Calculated properties

| Crystal | Symmetry | Case | Functional | Result |
|---|---|---|---|---|
| Fe3Ni2 | C2/m | (100) slab, 11.6 Å thick film | PET-OMat-S (machine-learned potential) | surface energy 2.2 J/m2 |
| SrCu2O3 | Cmmm | - | WC | density of states within about 0.4 eV of the Fermi level 0.312 states/eV per atom |